Calculated properties

compound; space group; case; theory; remark; result
Si2CN4; Aea2; Sc on C's site; r2SCAN with HSE06 band edges; "such peaks were too low in GaN; this method missed its lab check on levels"; PL peak position for radiative hole capture by the -1 charge state 1.56 eV
ceria (ceric oxide); -; platinum dopant on a cerium site; r2SCAN with HSE06 band edges; such peaks were too low in GaN; emission maximum assuming radiative electron capture by a center of charge -1 1.44 eV
inverse spinel dizinc stannate; P4122, no. 91; cobalt at an interstitial site; r2SCAN with HSE06 band edges; "a lower state may be missing; a charge may not be stable; an unsure finite-size correction; the carriers may be the host's own; the guest may have taken a host atom's site; such peaks were too low in GaN"; emission maximum assuming radiative electron capture by a center of charge +4 2.54 eV